- SiH₃SiH adsorbed on the Si-terminated (112) surface of tetragonal WSi₂: r2SCAN+rVV10//rev-vdW-DF2 (remark: the same calculation in rev-vdW-DF2 missed its lab check) formation energy (against SiH4(g) and H2(g)) -0.91 eV
- CH₃C(C)CH₂ on Ni(111): r2SCAN+rVV10//rev-vdW-DF2 (remark: the same calculation in rev-vdW-DF2 missed its lab check) formation energy (against CH4(g) and H2(g)) 3.88 eV
- cyclo[C(C(C)(CH2))CHCC(C)CHCH] adsorbed on Ru(10-11): optB88-vdW//rev-vdW-DF2 (remark: the same calculation in rev-vdW-DF2 missed its lab check) formation energy (against CH4(g) and H2(g)) 9.61 eV
- interstitial O₂ in a-In₂O₃, site: beside a void, species at charge 0: triplet O₂, metal bonds: In at 2.50 Å for one O and none for the other, Fermi level: CBM, reference: O₂ gas: DD-PBE0 (remark: a learned potential made the glass; not checked against measurements, and a related check on crystals missed; without dispersion; one site in one model) formation energy (charge 0) 1.33 eV, formation energy (charge -1) -0.02 eV
- cyclo-[CH(Si)CHCHCHCH] on Si-terminated Mo₃Si(110): rev-vdW-DF2 (remark: this method missed its lab check) formation energy (against SiH4(g), CH4(g) and H2(g)) 5.01 eV
- Ta(HBr)N(ads) on nitrogen-terminated ε-TaN(101̄1): r2SCAN+rVV10//rev-vdW-DF2 (remark: the same calculation in rev-vdW-DF2 missed its lab check) formation energy (against Ta(s), HBr(g), NH3(g) and H2(g)) -1.06 eV
- N_O in a-Ga₂O₃, O site, pre-defect bonds to Ga of 1.90/1.90/1.98 Å, E_F = E_C, vs. ½N₂ and ½O₂: HSE06 (relaxed in HSE06) (remark: a learned potential made the glass; not checked against measurements, and a related check on crystals missed; one site in one model) formation energy (charge +1) 6.86 eV, formation energy (charge 0) 4.58 eV, formation energy (charge -1) 2.90 eV
- Cu(CH3CH(CH2)CH3) adsorbed on Al-terminated θ-CuAl2(001): rev-vdW-DF2 (remark: this method missed its lab check) formation energy (against Cu(s), CH4(g) and H2(g)) 2.43 eV
- AlClI on Al-terminated gamma-TiAl(110): optB88-vdW//rev-vdW-DF2 (remark: the same calculation in rev-vdW-DF2 missed its lab check) formation energy (against Al(s), HCl(g), HI(g) and H2(g)) -3.73 eV
- an O vacancy near the interface of amorphous HfO2 on amorphous Al2O3, 5.1 Å into the amorphous Al2O3 from interface 2, at a site bonded to 3 Al, Fermi level at the VBM of amorphous HfO2, against O2 molecules: r²SCAN (remark: one site in one model; not checked against measurements) formation energy (charge 0) 6.44 eV
- V_O near the nitrided SiO₂/polar-face 4H-SiC interface, 0.6 Å into the amorphous SiO2 from interface 2, the C face, (000-1), of 4H-SiC against nitrided SiO2, at a site bonded to 1 C + 1 Si, Fermi level at the VBM of 4H-SiC, against O2 molecules: r²SCAN (remark: one site in one model; not checked against measurements) formation energy (charge 0) 2.33 eV, formation energy (charge -1) 5.55 eV, formation energy (charge -2) 10.22 eV
- SiH(CH₃)₂ on Pt(111): r2SCAN+rVV10//rev-vdW-DF2 (remark: the same calculation in rev-vdW-DF2 missed its lab check; some starts fell apart, so it may be short-lived) formation energy (against CH4(g), SiH4(g) and H2(g)) -1.22 eV